Within rev-vdW-DF2//r2SCAN+rVV10, the etch reaction AlF3(s) + NMe3(g) → AlF3(NMe3)(g) of bulk AlF3 (R-3c) (remark: only r2SCAN+rVV10 has a lab check's verdict) is found to have an energy change of the overall reaction per etched atom of 0.93 eV.
Within ωB97M-V//r2SCAN+rVV10, the reaction Zr* + 4 F* + 3 SiCl4(g) → Zr vacancy + ZrFCl3(g) + 3 SiFCl3(g) at a top Zr atom (originally bonded to 6 F) on β-ZrF4 (-111) surface (1.80 nm² cell) (remark: r2SCAN+rVV10 missed its lab check on which materials etch) is found to have an energy change of the overall reaction per etched atom of 1.84 eV.
The reaction Hf* + 4 F* + 3 H(Me2amd)(g) → Hf vacancy + HfF(Me2amd)3(g) + 3 HF(g) (Me2amd = N,N'-dimethylacetamidinate) at a top Hf atom (originally bonded to already come out onto the surface, 6.3 Å from its site, and has 6 F) on fluorinated monoclinic HfO2(-111), with 18.3 F per nm² (in a rebuilt form of the surface, 1.31 nm² cell) was studied in r2SCAN+rVV10 (remark: this method missed its lab check on which materials etch; the surface has many rebuilt forms, and lower ones may exist; the surface is metastable, as it has a lower form), where its energy change of the overall reaction per etched atom equals 4.10 eV.
The reaction Al* + 3 F* + 3 SiH4(g) → Al vacancy + AlH3(g) + 3 SiH3F(g) at a top Al atom (originally bonded to 2 O and 2 F) on amorphous Al2O3 with 7.2 F per nm² (1.11 nm² cell) was studied in RPBE//r2SCAN+rVV10 (remark: r2SCAN+rVV10 missed its lab check on which materials etch; one patch of a glass that a learned potential made; the surface is metastable, as it has a lower form), where its energy change of the overall reaction per etched atom equals 3.63 eV.
Within rev-vdW-DF2//r2SCAN+rVV10, the etch reaction HfF4(s) + 3 CH3OH(g) → HfF(OCH3)3(g) + 3 HF(g) of bulk HfF4 (C2/c) (remark: only r2SCAN+rVV10 has a lab check's verdict) is found to have an energy change of the overall reaction per etched atom of 3.21 eV.